1. In4Se5S (Imma), interstitial Cu: r2SCAN+rVV10 (remark: may include the filling of a band) binding energy for single-Cu insertion -0.10 eV
2. RhBe (Pm-3m): r²SCAN shear modulus G 113 GPa, Young's modulus E 291 GPa